{"compound": "gas-phase abstraction Pt(MeCp)(CH3)3 + H → Pt(MeCp)(CH2)(CH3)2 + H2", "method": "transition-state theory with Eckart tunneling on ωB97M-V//ωB97X-D3(BJ)", "remark": "not checked against measurements", "log10 of the reaction efficiency k/k_coll at 100 °C in the high-pressure limit": -6.4, "log10 of the reaction efficiency k/k_coll at 200 °C in the high-pressure limit": -5.7, "log10 of the reaction efficiency k/k_coll at 300 °C in the high-pressure limit": -5.2, "log10 of the reaction efficiency k/k_coll at 400 °C in the high-pressure limit": -4.8}
{"compound": "Nb", "space_group": "Im-3m", "system": "free-standing 1.41 nm thick (110) film, 6 atomic layers", "method": "DFT (r2SCAN)", "relaxed interlayer distance between layers 1 and 2 from the top [Å]": 2.245, "relaxed interlayer distance between layers 2 and 3 from the top [Å]": 2.352, "relaxed interlayer distance between layers 3 and 4 from the top [Å]": 2.334}
{"compound": "the gas-phase ion-pair formation e⁻ + C2Cl4 → CCl2CCl⁺ + Cl⁻ + e⁻", "system": "parent molecule: tetrachloroethylene", "method": "ωB97M-V//ωB97X-D3(BJ)", "remark": "not checked against measurements", "thermodynamic threshold (T = 0 K) [eV]": 8.95}
{"compound": "reaction 2 NiSi(s) + NiCl2(g) → 3/2 Ni2Si(s) + 1/2 SiCl4(g)", "method": "optB88-vdW//rev-vdW-DF2", "remark": "this method missed its lab check, putting depositions too far uphill", "electronic energy change of the reaction, ΔE [eV]": -3.21, "reaction free energy at 200 °C with each gas at 1 bar [eV]": -2.71, "reaction free energy at 300 °C with each gas at 1 bar [eV]": -2.61, "reaction free energy at 400 °C with each gas at 1 bar [eV]": -2.51}
{"compound": "gaseous SnMe2(CF3)⁺", "system": "cation of: dimethyl(trifluoromethyl)tin", "method": "ωB97M-V//ωB97X-D3(BJ)", "ground state multiplicity M": 1}
{"compound": "BN", "space_group": "F-43m", "system": "Fe at the B position (Fe_B), defect conc. 1E20/cm³, zero charge, 5 unpaired e⁻", "method": "r2SCAN + T-matrix and Boltzmann transport", "remark": "this method missed its lab check; leaves out scattering by the defect's spin or reorientation", "κ_L reduction at room temperature [%]": 57, "additional thermal resistivity at room temperature [m K/kW]": 1.7}
{"compound": "N2 on Cl-terminated Si0.5Ge0.5(100)-(2×1), with one Cl per dimer atom", "system": "molecularly adsorbed at 0.82 per nm²", "method": "r2SCAN+rVV10", "remark": "one random arrangement of the alloy", "E_def(surface) [eV]": 0.00, "molecular deformation energy on adsorption [eV]": 0.00, "interaction term of the adsorption energy, with adsorbate and surface in their deformed geometries [eV]": -0.09, "nonlocal dispersion contribution to the adsorption energy [eV]": -0.06, "ΔZPE_ads [eV]": 0.01, "highest harmonic ν̃ of the adsorbate [cm^-1]": 2426}
{"compound": "SiH3Cl adsorbed on Si-terminated tetragonal WSi2(112)", "method": "RPBE//rev-vdW-DF2", "remark": "the same calculation in rev-vdW-DF2 missed its lab check", "adsorption energy (negative values indicate binding) [eV]": 0.14, "formation energy relative to SiH4(g), HCl(g) and H2(g) [eV]": -0.54}
{"compound": "HfO2:La,Mo (12.5 and 6.25 cat%, respectively) in the monoclinic P21/c phase", "system": "relaxed lattice parameters and positions (zero stress), one Hf26La4Mo2O64 SQS, no configurational averaging", "method": "DFT-PBEsol", "remark": "not checked against measurements; the monoclinic phase is strongly distorted", "shortest cell edge in the pseudocubic setting [Å]": 5.152, "intermediate axis length of the pseudocubic unit cell [Å]": 5.188, "longest edge of the pseudocubic cell [Å]": 5.446}
{"compound": "amorphous oxide with a metal composition of In:Ga:Zn = 3:1:2", "system": "In atom (neighbours O at 2.07, 2.12, 2.15, 2.23 and 2.28 Å; nearest metal In at 3.28 Å; 3.01 Å from the defect) at an O vacancy (charge +2; the missing O was bonded to 3 In and 1 Zn; nearest metals Zn at 1.9 Å, In at 1.9 Å, In at 2.6 Å, In at 2.9 Å and In at 3.0 Å)", "method": "r2SCAN ΔSCF", "remark": "not checked against measurements; a learned potential made the glass; without the cell's charged background, about 0.2 eV higher per unit of positive charge", "In 3d core-level shift (CLS) from the mean In binding energy in the pristine film [eV]": 0.47}
{"compound": "interstitial O in a stack of amorphous ZrO2 between TiN(001) electrodes with 5.2 more O per nm²", "system": "1.9 Å from the electrode's outer plane at interface 1, 8.6×10¹³ per cm²", "method": "DFT (r2SCAN)", "remark": "one site in one model; not checked against measurements", "defect formation energy, E_F set by the metal electrode, μ from the total energy of the O2 molecule [eV]": -1.15}
{"compound": "electron-impact cracking of IrOF4 gas to IrF4⁺ + O + 2e⁻", "method": "ωB97M-V//ωB97X-D3(BJ)", "remark": "not checked against measurements; a ground state's spin is unsure", "thermodynamic threshold (T = 0 K) [eV]": 14.70}
{"compound": "the gas-phase reaction LaCp2(NEt2) → LaCp2 + NEt2", "method": "CCSD(T)//PBE0-D3(BJ)", "remark": "not checked against measurements; a large T1 diagnostic", "bond dissociation enthalpy (BDE) at 298 K [kJ mol⁻¹]": 352.2}
{"compound": "bare NiSi(010), in the setting Pnma, whose b is the shortest axis versus amorphous SiO2 with 4.1 OH per nm²", "system": "initial uptake of MoCl5 after the inhibitor aniline (100 Pa; a full layer wherever it stays), precursor supplied at 10 Pa", "method": "transition-state theory on r2SCAN+rVV10 (no better than guessing on published processes)", "remark": "this method missed its lab check on sticking probabilities; first steps on ideal surfaces, not a film's selectivity; one patch of a glass that a learned potential made; the limits are for a further step that takes 1 s or no time; the slab has a lower form; this approach missed its lab check on selectivity; uptake on NiSi(010) is rough; uptake on SiO2 may be too low", "lower limit of log10 of the uptake rate on NiSi(010) over that on SiO2 at 550 °C": 0.2, "upper end of the estimated range of log10 of the NiSi(010)-to-SiO2 uptake rate ratio at 550 °C": 2.2}
{"compound": "RuO4 adsorbed on CH3-terminated Si(111), with one CH3 on each top Si atom", "system": "molecularly adsorbed at 0.87 per nm²", "method": "r2SCAN+rVV10", "remark": "the gap nearly closes, so it's sensitive to the cell and method; at best metastable, as a reacted form is lower in r2SCAN+rVV10", "shortest nonbonded distance from Ru of the adsorbed species to H of the substrate surface [Å]": 3.29, "largest-magnitude change in Ru-O bond length on adsorption (signed) [Å]": 0.019}
{"compound": "PtSi(101) slab", "space_group": "Pnma", "system": "outer planes as cut: Pt/Pt/Si/Si at depths of 0.0/0.1/0.2/0.9 Å, axes: 5.7 × 3.6 × 6.0 Å", "method": "optB88-vdW//rev-vdW-DF2", "remark": "not checked against measurements", "surface energy [J/m2]": 1.3}
{"compound": "the gas-phase reaction SnCl3(NEtMe) → SnCl3 + NEtMe", "method": "r2SCAN-D4//PBE0-D3(BJ)", "remark": "not checked against measurements", "bond dissociation enthalpy (BDE) at 298 K [kJ mol⁻¹]": 215.4}
{"compound": "gaseous GaMeBr", "system": "name: bromo(methyl)gallium", "method": "CCSD(T)//ωB97X-D3(BJ)", "remark": "not checked against measurements", "IP_vert [eV]": 7.93, "adiabatic ionization potential [eV]": 6.88, "VEA [eV]": 1.52, "adiabatic electron affinity (EA_a) [eV]": 2.03, "vertical detachment energy of the anion [eV]": 2.45}
{"compound": "Mg3Au", "space_group": "P63/mmc", "system": "relaxed using the r2SCAN functional", "method": "r2SCAN+SOC + Boltzmann transport with a constant mean free path", "remark": "the same calculation in r2SCAN missed its lab check", "n_H(295 K) from the magnitude of the mean Hall coefficient [×10²² cm⁻³]": 2.37, "μ_H(295 K) per nm of mean free path [cm² V⁻¹ s⁻¹]": 1.66}
{"compound": "wurtzite AlN with Zn on 8.33% of the cation sites and Hf on 8.33% of the cation sites", "system": "(0001) film at -2% biaxial strain, one quasi-random Al40Zn4Hf4N48 cell", "method": "DFT (LDA)", "remark": "the same calculation in r2SCAN+rVV10 missed its lab check", "high-frequency dielectric constant perpendicular to the c axis": 4.92, "out-of-plane optical dielectric constant (parallel to c)": 5.28}
{"compound": "a free-standing (111) film of 8 cation layers cut from monoclinic (P21/c) Hf0.5Zr0.5O2", "system": "Hf and Zr in alternate planes, with 4 H2O taken up on each face per 49 Å² cell", "method": "r2SCAN+rVV10", "remark": "not checked against measurements; sensitive to the arrangement of H; the k-mesh can miss a band edge", "IE (higher-E_vac face) [eV]": 6.43, "ionization potential (IP) at the face with the lower vacuum level [eV]": 6.30, "electron affinity of the surface with the higher vacuum level [eV]": 2.11, "E_vac − E_CBM on the side where the vacuum level is lower [eV]": 1.98, "calculated VBM–CBM gap (counting any surface states) [eV]": 4.3}
{"compound": "the reaction NH3* + O* → NH2* + OH* on Al/Ir-terminated IrAl(110)", "method": "optB88-vdW//rev-vdW-DF2", "remark": "the same calculation in rev-vdW-DF2 missed its lab check; the saddle has no imaginary mode on a rigid slab", "E_act vs. separately adsorbed reactants [eV]": 0.88}
{"compound": "cyclo[CH(SiH3)CHCHCHCH](a) → Cp(a) + SiH3(a) step on a Mo3Si(110) slab with Si termination", "method": "RPBE//rev-vdW-DF2", "remark": "not checked against measurements", "ΔE of reaction with adsorbates at infinite separation [eV]": -0.09}
{"compound": "gaseous ReH3⁺", "system": "quartet, cation of: rhenium trihydride", "method": "B2GP-PLYP-D3(BJ)//ωB97X-D3(BJ)", "ΔE(quartet → sextet) excluding zero-point energy [eV]": 0.15}
{"compound": "titanium adsorption system on fcc copper (110) with one adsorbed atom per cell", "system": "surface cell area 108 Å²", "method": "DFT (r2SCAN)", "mean interatomic distance of bonded Cu–Ti pairs linking added atoms and substrate [Å]": 2.73}
{"compound": "a Si dangling bond (backed by one Ge, one O and one Si) near the interface of HfO2/SiO2 on Si0.5Ge0.5(001) strained to Si", "system": "0.7 Å into the Si0.5Ge0.5 from interface 1, the upper (001) face of Si0.5Ge0.5 against SiO2, total charge 0, reaction: Si• + H2O → Si-OH + H", "method": "HISS", "remark": "one path at one site in one model; the released atom ends up bonded, not free; the products have a lower arrangement; not checked against measurements", "reverse reaction barrier [eV]": 0.83}
{"compound": "gaseous SbF3⁻", "system": "doublet, anion of: antimony trifluoride", "method": "ωB97X-D3(BJ)", "Hirshfeld charge of the antimony atom [e]": 0.17, "lowest Hirshfeld (stockholder) charge at any one fluorine centre [e]": -0.43, "maximum Hirshfeld atomic charge q_max(F) [e]": -0.32, "spin population (Hirshfeld) of the antimony atom": 0.86, "Hirshfeld spin population on each F atom": 0.05}
{"compound": "water-solvated [Zr(C3H2O4)2(H2O)4] complex", "system": "square antiprismatic, singlet, ligand bound by 4 carboxyl O; ligand, in any protonation state: malonate", "method": "ωB97M-V/SMD//B3LYP-D4 with no outer waters", "orbital energy of the HOMO [eV]": -10.080, "orbital energy of the possibly diffuse LUMO [eV]": 0.497, "solvation free energy (continuum model) [kJ mol⁻¹]": -368.9, "dipole moment [D]": 29.24}
{"compound": "the reaction SiCl2I2* → SiClI2* + Cl* on Si-terminated TiSi(210) (axes b < c < a)", "method": "harmonic transition-state theory on optB88-vdW//rev-vdW-DF2", "remark": "the same calculation in rev-vdW-DF2 missed its lab check on barriers; it probably has a faster way to split; no saddle was found on the path", "300 °C reverse rate constant per site at unit coverages, log10(k/s⁻¹)": 4.4, "log10 of the probability of reaction per surface impingement from the gas at 300 °C": 0.0}
{"compound": "low-density non-crystalline InGaZnO4 (mass density 5.53 g/cm³)", "system": "In atom (bonded to 6 O at 2.06 to 2.60 Å), pristine, quenched model 2", "method": "HSE06 on r2SCAN geometries", "remark": "such values missed their lab check, which had only other elements; a learned potential made the glass", "¹¹⁵In quadrupole coupling C_Q (eQV_zz/h) [MHz]": -175}
{"compound": "β-Si3N4", "system": "O in an interstitial position complexed with P at the Si position (O_i–P_Si), charge -1, Cs symmetry, atom: the defect's P, with 1 O and 3 N as neighbours", "method": "DFT (r2SCAN)", "highest single-atom vibrational wavenumber with all other atoms frozen [cm^-1]": 742, "ν̃_E (intermediate-stiffness axis, all other atoms fixed) [cm^-1]": 643, "ν̃_E (softest axis, all other atoms fixed) [cm^-1]": 596}
{"compound": "monoclinic ZrO2", "space_group": "P21/c", "system": "O vacancy defect (Vac_O), charge +1, spin 1/2, on the O site with 3 Zr at a mean 2.09 Å, about C1 symmetry, nucleus: Zr with 6 O at 2.04 to 2.26 Å, with the most spin", "method": "hybrid DFT (HSE06)", "remark": "hardly checked against measurements for such a metal; much of the isotropic part may be the PAW potential's error; the isotropic part is numerically unsure by about 3 MHz; the orbital term is left out, and may be large; the isotropic part lacks core polarization", "a_iso(⁹¹Zr) [MHz]": -74.1}